Calculated properties

Compound  Space group  System  Theory  Remark  Result
free-standing (0001) film of 6 cation layers cut from layered hexagonal (P63/mmc) GaN  -  bare slab, Miller indices for a 3.3 × 3.3 × 4.7 Å cell  r2SCAN on r2SCAN+rVV10 geometries  not checked against measurements  specific surface energy (mean of both faces) 0.41 J/m^2; excess energy over wurtzite bulk (P63mc) 579.3 meV per cation; energy of the crystal that it was cut from relative to the bulk wurtzite (P63mc) phase 498.2 meV per cation; abs(E_vac(top face) − E_vac(bottom face)) 0.01 eV
clean Ru(0001)  -  MoCl5 adsorbed on a full inhibitor layer of bis(dimethylamino)dimethylsilane (bound by SiMe2(NMe2)2 → SiC6H17N2* + ½ H2; 1.9 per nm²), less one molecule per cell,, 1.57 nm² surface unit cell  optB88-vdW//r2SCAN+rVV10  not checked against measurements  molecular E_ads, negative for exothermic adsorption -5.28 eV
Hf(NMe2)4 adsorbed on a free monolayer of h-BN  -  undissociated, 0.74 molecules/nm²  RPBE-D3//r2SCAN+rVV10  not checked against measurements  binding energy to the surface (negative if bound) -0.63 eV
gaseous Mo(NtBu)H  -  name: (tert-butylimido)hydridomolybdenum  CCSD(T)//ωB97X-D3(BJ)  not checked against measurements  adiabatic ionization energy (AIE) 6.46 eV
gas-phase reaction IrCp(CO)(PMe3) → IrCp(CO) + PMe3  -  -  PBE0-D3(BJ)  not checked against measurements; a ground state's spin is unsure  bond-breaking enthalpy at 298 K 304.6 kJ mol⁻¹; reaction entropy at 298 K and 1 bar 183 J/(mol K)
one Mg atom on free-standing pristine monolayer 1T-HfS2  -  -  RPBE on r2SCAN+rVV10 geometries  the same calculation in r2SCAN+rVV10 missed its lab check; may not be converged  −ΔE_ads at the most stable site, relative to the free atom 0.95 eV; transition-state energy for penetration relative to the free atom 2.59 eV
PtAl₂  Fm3̄m  Cl bound to the Pt vacancy, chlorine with 8 Al in its first coordination shell  r2SCAN meta-GGA  -  smallest ħω of the three localized Cl modes in a rigid host lattice 11 meV; ħω_2 of Cl in the frozen host (ω_1 ≤ ω_2 ≤ ω_3) 11 meV; energy of the highest of the three local vibrational modes of Cl in a frozen host lattice 11 meV
W(110) with a (2×1) overlayer of 0.5 ML O in threefold hollow sites  -  MoF6 adsorbed, 1.13 nm² surface unit cell, gas-phase pressure of 10 Pa  transition-state theory on r2SCAN+rVV10  not checked against measurements; includes a rearrangement of the surface  base-10 logarithm of the equilibrium fractional coverage of the intact adsorbate at 250 °C, without reactions 0.0
a-InGaZnO₄ (low density, 4.75 g/cc)  -  O atom (bonded to 2 Ga and 1 Zn; 2.89 Å from the defect) at an O vacancy holding one H (charge +1; as H on metal; the missing O was bonded to 1 In, 2 Ga and 1 Zn; nearest metals Ga at 1.9 Å, Ga at 2.2 Å, In at 2.3 Å, Zn at 2.5 Å and Ga at 3.0 Å)  HSE06 on r2SCAN geometries  such values missed their lab check; a learned potential made the glass  oxygen-17 quadrupolar coupling C_Q 5.20 MHz
p(2×1)-O/Mo(110) (0.5 ML, threefold hollow)  -  C atom (in C2H6N; bonded to 3 H and N; one of 2 alike) of reacted HfCp(NMe2)3 (split into C9H17HfN2 (on Mo and O) and C2H6N (on Mo)), θ = 0.89 nm⁻²  RPBE ΔSCF on r2SCAN+rVV10 geometries  its lab check passed, but had no case like this; other products may be lower  Fermi-referenced C 1s XPS binding energy calibrated to a single measured peak 285.22 eV
reaction HCl* → Cl* + H* on Si/Ti-terminated C54-TiSi2(131) (axes a < b < c)  -  -  harmonic transition-state theory on optB88-vdW//rev-vdW-DF2  the same calculation in rev-vdW-DF2 missed its lab check on barriers; probably too high; no saddle, as the path falls straight to the products; a reactant or product has no intact minimum  log10 of the backward rate constant in site⁻¹ s⁻¹ at 300 °C and unit coverages -0.1
Co(tmeda)Cl2 adsorbed on Co/Si-terminated CoSi(100)  -  tmeda: tetramethylethylenediamine  r2SCAN+rVV10//rev-vdW-DF2  the same calculation in rev-vdW-DF2 missed its lab check on binding energies; the energy of spin polarization is rev-vdW-DF2's; the slab's lower magnetic state isn't used  ΔG_ads (harmonic approximation, 200 °C, 10 Pa) -1.48 eV; ΔG_ads (harmonic approximation, 300 °C, 10 Pa) -1.13 eV; ΔG_ads (harmonic approximation, 400 °C, 10 Pa) -0.79 eV
perovskite CaTiO3 with 1 Sc for Ti and 1 Nb for Ti in 8 formula units  -  lowest arrangement found, stress-free, space group P1, pseudocubic axes a ≤ b ≤ c  PBEsol on r2SCAN+rVV10 geometries  not checked against measurements  site-averaged aa component of the Ca Born effective charge tensor 2.41 e; mean Ca BEC along b 2.44 e; average Born effective charge of Ca along the c axis 2.48 e; site-averaged aa component of the Ti Born effective charge tensor 6.68 e; mean Ti BEC along b 6.60 e; average Born effective charge of Ti along the c axis 6.57 e
second intermediate in the aqueous cleavage of the Ge-O bond of GeF3-OSiH3 (a cluster model of SiGe's oxide) by HF with H3O⁺  -  3 further explicit waters, etchant at 1 mol/L, its parts already together, associative path; at this point: adduct  ωB97M-V/SMD//B3LYP-D4  -  Ge-O WBO (bond to leaving group) 0.59; IAO net charge q(Ge) of the central atom 1.85 e; IAO charge on the leaving O -0.93 e
gas-phase dissociative ionization e⁻ + Mo(allyl)(CO)2 → Mo(CO)2⁺ + allyl + 2 e⁻  -  -  PBE0-D3(BJ)//ωB97X-D3(BJ)  not checked against measurements; a ground state's spin is unsure  thermodynamic threshold energy at 0 K 9.99 eV
the reaction Al(CH3CH(CH2)CH3)2(iPr-amd)* → Al(CH3CH(CH2)CH3)(iPr-amd)* + CH3CH(CH2)CH3* on Al/Ni-terminated NiAl(110)  -  iPr-amd: N,N'-diisopropylacetamidinate  harmonic transition-state theory on rev-vdW-DF2  this method missed its lab check on barriers  lg(k_fwd/s⁻¹) at 200 °C 1.3; lg(k_fwd/s⁻¹) at 300 °C 3.1; lg(k_fwd/s⁻¹) at 400 °C 4.4; log10 of the backward rate constant in site⁻¹ s⁻¹ at 300 °C and unit coverages 0.4; log10 of the reactive sticking probability at 300 °C -6.5
GaAs  -  yttrium-for-gallium substitution  r2SCAN meta-GGA  -  Q_Bader(Y), q = 0 1.78 e
Al_W substitutional defect in amorphous Ta₄₀W₃₅Si₂₅  -  site average  r2SCAN meta-GGA  a learned potential made the glass  QTAIM charge of Al 1.27 e; QTAIM atomic volume of Al 8.6 Å^3; local moment on the Al atom 0.0 Bohr magnetons; d_NN of Al 2.49 angstrom
Ge  -  substitutional sulfur dopant, charge state q = 0  DFT (PBEsol)  rough, as its electronic state depends on the k-points; the host's gap nearly or wholly closes in this functional; the force constants are rough  harmonic sulfur–germanium stretch constant for the 4 closest germanium atoms 1.8 eV/Å²
β-Si₃N₄(0001) with NH₂ at 6.0 × 10¹⁴ cm⁻² and NH at 6.0 × 10¹⁴ cm⁻²  -  reaction N-SiH2I* + NH2 → N-SiHI* + NH3 (hydrogen abstraction by a radical; following N-H* + SiH2I2 → N-SiH2I* + HI; the grafted Si is bonded to one NH of the surface), 1.50 nm² surface cell  transition-state theory on HSE06-D3(BJ)//r2SCAN+rVV10  not checked against measurements  log10 k for the surface reaction of the adsorbed reactant (k in s⁻¹, 300 °C) 10.9; log10 k for the surface reaction of the adsorbed reactant (k in s⁻¹, 400 °C) 11.0
InGaZnO4 (R3m) with Ti on 6.25% of the Zn sites (7.7×10²⁰ cm⁻³)  -  crystal with Ga and Zn in separate layers, periodic array of neutral dopants, at the undoped r2SCAN lattice, no spin-orbit coupling  LAK on r2SCAN geometries  the same calculation in HSE06 missed its lab check  rigid-band blue shift of the absorption edge of the undoped host at the same electron density 1.409 eV; optical mass for the same number of electrons added to the frozen bands of the undoped host 0.497 m₀; unscreened Drude plasma frequency of the pure host with equivalent rigid-band electron doping 2.06 eV
gaseous [MgF2]2  -  name: magnesium difluoride dimer  PBE0-D3(BJ)//ωB97X-D3(BJ)  -  ionisation energy (vertical) 12.15 eV
EtSH adsorbed on hydroxylated monoclinic HfO2(-111), with 2.3 terminal OH and 2.3 bridging OH per nm²  -  undissociated, 0.76 molecules/nm²  rev-vdW-DF2//r2SCAN+rVV10  not checked against measurements  binding energy to the surface (negative if bound) -0.97 eV
gaseous InCl(NH2)  -  name: amidochloroindium  binary-encounter-Bethe (BEB) theory on Hartree-Fock orbitals with an ωB97M-V threshold  not checked against measurements  Maxwellian electron-impact ionization rate coefficient at T_e = 2 eV 3.4e-16 m³/s; Maxwellian electron-impact ionization rate coefficient at T_e = 3 eV 2.5e-15 m³/s; Maxwellian electron-impact ionization rate coefficient at T_e = 5 eV 1.5e-14 m³/s; Maxwellian electron-impact ionization rate coefficient at T_e = 10 eV 7.2e-14 m³/s
a free-standing (112) film of 8 cation layers cut from tetragonal (P42/nmc) Hf0.5Zr0.5O2  -  indexed on a 3.6 × 3.6 × 5.2 Å cell, Hf and Zr in alternate planes, at -1.5% biaxial strain, bare  r2SCAN+rVV10  not checked against measurements  specific surface energy (mean of both faces, relative to the equally strained crystal) 1.95 J/m^2; excess energy over the strain-free bulk monoclinic polymorph (P21/c) 652.0 meV per cation; E_rel of the parent bulk at equal strain (ref. unstrained bulk m-phase, P21/c) 110.3 meV per cation; abs(E_vac(top face) − E_vac(bottom face)) 0.06 eV
hexagonal La₂O₃  -  lanthanum vacancy, net magnetization 1 μB (q = 0), 0 μB (q = -1), metastable geometry for q = 0  HISS  the same atoms are lower as another defect; the host itself traps this carrier about as well; this method missed its lab check  (0/1−) defect level above the top of the valence band 1.25 eV; (0/1−) defect level below the bottom of the conduction band 4.64 eV
corundum (Al₂O₃)  -  nickel-for-aluminum substitution, ground-state configuration in each charge state  HSE06 hybrid DFT  the supercell may bias an open shell's anisotropy; not checked against measurements  change in defect formation energy at -1.5% volumetric strain under hydrostatic deformation, charge state 0 31 meV; change in defect formation energy at +1.5% volumetric strain under hydrostatic deformation, charge state 0 -30 meV; change in defect formation energy at -2% biaxial strain in the (001) plane for charge state 0 57 meV; change in defect formation energy at +2% biaxial strain in the (001) plane for charge state 0 -75 meV; strain-induced shift in formation energy for the lowest-energy defect orientation, uniaxial stress along [100], -1% strain, q = 0 -15 meV; strain-induced shift in formation energy for the lowest-energy defect orientation, uniaxial stress along [100], +1% strain, q = 0 -42 meV
Rh⁻ + N₂ channel in DEA to Rh(N₂) in the gas phase  -  -  ωB97M-V//ωB97X-D3(BJ)  not checked against measurements; an atom's spin-orbit lowering may be too small  thermodynamic threshold energy at 0 K -0.04 eV
first transition state in the aqueous oxidation of the Si-Si bond of SiH2(OH)-Si(GeH3)3 (a cluster model of SiGe) by peracetic acid  -  3 further explicit waters, etchant at 1 mol/L, multistep oxidation; at this point: Si-O forms and 2 H transfers  B3LYP-D4/C-PCM  -  interatomic distance r(Si-Si) for the bond to the departing group 2.381 angstrom; magnitude of the imaginary vibrational frequency 536 cm-1; Si···O distance for the bond being formed 1.965 angstrom; angle between the forming bond and the leaving-group bond 92 °
ZrIr₃B₄  P6₃/m  r2SCAN-relaxed structure  r2SCAN + Boltzmann transport with a constant mean free path  this method missed its lab check; so anisotropic that a polycrystal's value can lie far from the mean  ordinary Hall coefficient R_0 at 295 K in a weak field parallel to a (negative for electron-like carriers) -5.08 ×10⁻¹⁰ m³/C; low-field ordinary Hall coeff. (295 K, B ∥ c, n-type negative) 2.67 ×10⁻¹⁰ m³/C; 295 K ordinary Hall coeff. (low field, avg. over directions, − for electrons, + for holes) -2.50 ×10⁻¹⁰ m³/C
neutral complex [ScF₃(H₂O)₃] in water  -  six-coordinate octahedral, total spin 0  ωB97M-V/SMD//B3LYP-D4 with 12 explicit outer waters  -  sum of IAO charges on the outer-shell water molecules 0.21 e
gas-phase reaction GaH2(iPr) → GaH2 + iPr  -  -  PBE0-D3(BJ)  not checked against measurements  bond-breaking enthalpy at 298 K 262.6 kJ mol⁻¹; reaction entropy at 298 K and 1 bar 168 J/(mol K)